DFT results

r2SCAN meta-GGA predicts that Tb2Cr2C3 [C2/m] has a resistivity–mean free path product along the worst axis of 51.9 ×10⁻¹⁶ Ω m².